DFT results

## MgHgZn2Te4 (P3m1)
PET-OMat-S (machine-learned potential) results
lowest optical phonon at the zone centre (negative if imaginary): 24.09 cm⁻¹

## Ta4VC2N3 (P3m1)
DFT-PBEsol results
lowest optical phonon at the zone centre (negative if imaginary): 77.52 cm⁻¹
resistivity from phonons at 300 K (in the basal plane): 15.04 μΩ cm
electron-phonon coupling constant λ: 0.320
electrons' mean free path at 300 K: 5.551 nm

## Ba4Hf3ZrO12 (P4/mmm)
DFT-PBEsol results
lowest optical phonon at the zone centre (negative if imaginary): 53.63 cm⁻¹
mean electronic relative permittivity: 4.804
long-wavelength refractive index (mean over directions): 2.192
birefringence (extraordinary less ordinary index): 0.000

## InGaPSb (Pmm2), (100)-plane biaxial strain: +2%
DFT-r2SCAN results
lowest optical phonon at the zone centre (negative if imaginary): 67.20 cm⁻¹
mean lattice thermal conductivity at 300 K: 17.73 W/(m K)
mean lattice thermal conductivity at 300 K with a single isotope of each element: 18.00 W/(m K)